We ran DFT-r2SCAN on diffusion of the pair of substitutional Si and a vacancy on Al sites along the (101)[010] symmetric tilt grain boundary in θ-CuAl2 (remark: not checked against measurements; a lower structure of the clean boundary exists) and found that its Em along [010] is 0.85 eV, its Em along [1̄01] is 0.85 eV, its migration barrier along the easiest direction, referenced to bulk is 0.10 eV and its migration barrier in the easiest direction minus the bulk's, plus the segregation energy is -0.42 eV.

When one impact of a neutral 15 eV Ar atom on TiN(100) surface without adsorbates (incident along the normal, aimed at a point 0.1 Å from the highest Ti atom, on a line that passes 0.10 Å from Ti 0.2 Å below the top and 0.10 Å from N 2.2 Å below the top, slab at 0 K) is calculated with r2SCAN molecular dynamics (remark: one trajectory, not a mean), the Ar projectile depth at deepest penetration (from the topmost host atom, positive downward) is -1.29 Å, the distance of closest approach between the projectile and any N atom is 2.45 Å, the distance of closest approach between the projectile and any Ti atom is 1.66 Å, the highest single-atom titanium recoil energy in the target is 7.30 eV and the highest single-atom nitrogen recoil energy in the target is 1.36 eV.

We ran DFT-r2SCAN on W substituting for Si at the coincidence interface of C54 TiSi2(001) with bcc Ta(110) (one solute atom per 1.18 nm², matched at 6:15 surface cells, rotated by 10.7°, Ta strained by 1.6% and 0.2%, with a the shortest axis and c the longest) (remark: not checked against measurements; an idealized interface, with no sites tried inside the Ta; the conductor would break within itself first) and found that its surface segregation energy (bulk TiSi₂ substitutional site → Ta fracture face, negative if segregation is favored) is 0.04 eV.

We ran r2SCAN+rVV10 on the etch step CH2F2(g) → CH2F (on 1 O and 1 Zn) + F (on 1 Zn), with the surface's Zn-O formed, and Zn-O parted (CH2F2 breaking its C-F bond) on bare (101̄0) surface of wurtzite ZnO (in-plane cell area of 1.34 nm²) and found that its zero-point vibrational energy (ZPVE) correction to the barrier height from the adsorbed state is -0.05 eV, its vibrational zero-point correction to the saddle-point energy relative to the infinitely separated reactants is -0.02 eV, its ZPE correction to the reactant adsorption energy is 0.04 eV and its ZPE correction to ΔE_rxn (product relative to separated reactants) is -0.01 eV.

We ran DFT-r2SCAN on a Sn–Te defect pair (Sn_{Si}–Te_{Si}) in Si (spin state with total moment 1 μB for defect charge +1 and 0 μB for defect charge 0) (remark: depends on the cell's size; such values missed their lab check) and found that its emission linewidth at 0 K for electron capture by the +1 charge state is 0.04 eV and its free-to-bound emission linewidth at 0 K (hole capture in charge state 0) is 0.04 eV.

When the reaction Na-O + HF → Na-F + H-O of one molecule with one Na-O bond in glassy Na₂Si₂O₅ (at one 2.24 Å bond picked as typical, with the attacked Na bonded to 5 O, and the leaving O to 1 Si and 4 Na at angles of 96°, 99°, 101° and 170° to the bond) is calculated with PBE0-D3(BJ) on r2SCAN+rVV10 geometries (remark: a learned potential made the glass; the molecule falls apart with no barrier; the attacked bond doesn't fully break), the theoretical Γ-point band gap of the product supercell is 6.10 eV.

When SiF₄ adsorbed on the Si-terminated (011) surface of MnP-type RhSi (axes b < a < c) with 15.2 Si per nm² adsorbed beforehand (A = 1.58 nm²) is calculated with RPBE//rev-vdW-DF2 (remark: the same calculation in rev-vdW-DF2 missed its lab check on clean surfaces), the E_ads (negative if bound) is 0.11 eV and the change in adsorbate binding energy from the clean surface (positive = weakened, negative = strengthened) is 0.01 eV.

When a substitutional Cr atom (Cr_{C}) in C in #227 (uncharged, 2 unpaired e⁻) is calculated with r2SCAN + T-matrix (remark: not checked against measurements; leaves out scattering by the defect's spin or reorientation), the lowest resonant phonon-scattering frequency, sharp or broad, from the scattering phase shifts is 7.4 THz.